DFT results

We ran r²SCAN on KAu(IO₃)₄ in P1, triclinic and found that its me* is 6.80 m0.